Computed values

Sc$_3$Cu$_8$Ag (No. 156) by DFT-r2SCAN -> reflectance (450 nm) 51 %, reflectance (550 nm) 55 %, reflectance (633 nm) 57 %, reflectance (650 nm) 58 %
Hf2SnP (R3m) by DFT-r2SCAN -> interband ε2 (0.5 eV) 45, interband ε2 (0.75 eV) 33, interband ε2 (1 eV) 25, interband ε2 (1.25 eV) 20, interband ε2 (1.5 eV) 18, interband ε2 (2 eV) 18
Y$_3$Mg$_3$CuAg$_2$ (No. 189) by DFT-r2SCAN -> plasma frequency 3.83 eV, rms Fermi velocity 4.04 ×10⁵ m/s, resistivity times mean free path 14.9 ×10⁻¹⁶ Ω m², lowest plasma frequency 3.24 eV, highest plasma frequency 4.81 eV, resistivity times mean free path along best axis 8.82 ×10⁻¹⁶ Ω m²
Ni$_3$Sn$_4$ (No. 166) by DFT-r2SCAN -> mean Bader charge (Ni) -0.46 e, mean Bader charge (Sn) 0.35 e